First-principles data

[PBE] MoSSe (P-6m2), neutral Mo-on-S antisite defect, relative to the pure elements, supercell of 24 atoms (remark: doubtful: it includes the strain energy of another functional's geometry): E_form = 5.13 eV
[MACE-MPA-0 (machine-learned potential)] Al4P3As (R3m), neutral As vacancy, 32-atom cell, from the pure elements: E_form = 3.22 eV
[SevenNet-0 (machine-learned potential)] Sc2InGaO6 (R3), neutral Sc self-interstitial, relative to the pure elements, supercell of 40 atoms: E_form = 0.35 eV
[WC] HfSnSSe3 (P3m1), neutral Se vacancy (site 3 of 3), 24-atom cell, from the pure elements (remark: doubtful: it includes the strain energy of another functional's geometry): E_form = 3.57 eV
[r2SCAN] Rb2IrF6 (P-3m1), neutral F vacancy, relative to the pure elements, supercell of 27 atoms (remark: doubtful: it includes the strain energy of another functional's geometry): E_form = 4.26 eV
[SCAN] Si4GeC3 (P-43m), neutral Ge-on-Si antisite defect, relative to the pure elements, supercell of 32 atoms (remark: doubtful: it includes the strain energy of another functional's geometry): E_form = 0.79 eV
[PBEsol] Pd3Cu (I4/mmm), neutral Pd vacancy (site 2 of 2), 32-atom cell, Cu-rich growth conditions: E_form = 1.33 eV
[PBEsol] D0a NbNi3, neutral Ni vacancy (site 2 of 2), 32-atom cell, Ni-rich growth conditions: E_form = 2.02 eV
[SCAN] RuNiSi4 (P4/mmm), neutral Si-on-Ni antisite defect, relative to the pure elements, supercell of 24 atoms (remark: doubtful: it includes the strain energy of another functional's geometry): E_form = 1.86 eV
[PET-OMAD-S (machine-learned potential)] InBP2 (R3m), neutral B-on-P antisite defect (3-fold site), relative to the pure elements, supercell of 28 atoms: E_form = 2.07 eV
[PET-OMAD-S+D3(BJ) (machine-learned potential)] W2Mo2S3Se5 (Pm), neutral Cu interstitial, 24-atom cell, from the pure elements: E_form = 1.13 eV
[rVV10] Ge2BiSbTe5 (R3m), neutral Ge vacancy (site 2 of 2), 36-atom cell, from the pure elements: E_form = 0.86 eV
[PET-OMat-S (machine-learned potential)] Hf2SSe3 (P3m1), neutral S-on-Hf antisite (next to 6 Se), 24-atom cell, from the pure elements (remark: doubtful: it includes the strain energy of another functional's geometry): E_form = 5.55 eV
[vdW-DF] rhombohedral antimony, neutral vacancy, relative to the pure elements, supercell of 32 atoms (remark: doubtful: it includes the strain energy of another functional's geometry): E_form = 0.69 eV; vs experiment: Sb (rhombohedral, R-3m): vacancy formation energy = 1.4 eV
[LDA] α-aluminium oxide, neutral O vacancy, 40-atom cell, O-rich growth conditions (remark: doubtful: it includes the strain energy of another functional's geometry): E_form = 7.65 eV
[PBEsol] InAuSb2 (P3m1), neutral Sb-on-In antisite, 36-atom cell, from the pure elements: E_form = -0.18 eV